DFT (r2SCAN) run on (11-20) CoNa6Se4 surface [P63mc], top layer Na (out of NaSe), then Se (out of NaSe) and Na finished: isotropic surface stress f (tensile positive) = -0.1 N/m
DFT (r2SCAN) run on (10-10) AuGa5Sc3 surface [P-62m], top layer Sc, then Ga finished: isotropic surface stress f (tensile positive) = 2.0 N/m
DFT (r2SCAN) run on La2TeF4 [R-3m], (10-11) surface, ending in F over La finished: isotropic surface stress f (tensile positive) = 1.7 N/m
r²SCAN+rVV10 run on (010) As2Rb2Sn surface [Ibam], top layer Rb, then As finished: isotropic surface stress f (tensile positive) = 0.3 N/m
r²SCAN+rVV10 run on (010) GeS3Si surface [P21/c], top layer S, then Ge finished: isotropic surface stress f (tensile positive) = -0.2 N/m
DFT (r2SCAN) run on (110) Mn3NPt antiperovskite surface, top layer half a plane of Mn, then MnPtN finished: isotropic surface stress f (tensile positive) = 1.0 N/m
r²SCAN+rVV10 run on (110) simple cubic Sb surface, top layer Sb, then Sb finished: isotropic surface stress f (tensile positive) = 0.6 N/m
DFT (r2SCAN) run on (21-30) beta-CCuNS surface [P63mc], top layer CCuNS, then CCuNS finished: isotropic surface stress f (tensile positive) = -0.3 N/m
r²SCAN+rVV10 run on (001) Br6Pb2Pd surface [P21/c], top layer Br, then Br and Pb finished: isotropic surface stress f (tensile positive) = 0.4 N/m
DFT (r2SCAN) run on Mg8IrAu2 [C2/m], (20-1) surface, ending in Mg over Au finished: isotropic surface stress f (tensile positive) = -0.1 N/m
DFT (r2SCAN) run on (210) pyrite-type Se2Zn surface, top layer half a plane of Zn, then Se finished: isotropic surface stress f (tensile positive) = 0.3 N/m
DFT (r2SCAN) run on (001) LaOSe2V surface [C2/m], top layer half a plane of Se, then half a plane of V, half a plane of Se and LaSe finished: isotropic surface stress f (tensile positive) = 1.7 N/m
DFT (r2SCAN) run on (101) Ni2Pd5 surface [I4/mmm], top layer Pd, then Ni finished: isotropic surface stress f (tensile positive) = 1.3 N/m
r²SCAN+rVV10 run on (001) Cd2PSb3Sn2 surface [C2], top layer half a plane of Sb, then Cd finished: isotropic surface stress f (tensile positive) = 1.5 N/m
r²SCAN+rVV10 run on (110) Cs2GeSe4 surface [C2/m], top layer Cs, then Se finished: isotropic surface stress f (tensile positive) = 0.1 N/m
r²SCAN+rVV10 run on (001) AsSb3Sn2Zn2 surface [C2], top layer half a plane of Sb, then Zn finished: isotropic surface stress f (tensile positive) = 1.3 N/m